Computed values

Within SOGGA, Cs2SeI4 (space group I4/mmm, No. 139) ((001)-plane biaxial strain: +2.4%, cell clamped out of plane) is found to have a calculated band gap of 1.6 eV.
CdGa2Se2Te2 (space group C2, No. 5) (at the lattice parameters of MgGa2Se2Te2) was studied in r2SCANh, where its calculated band gap equals 2.0 eV.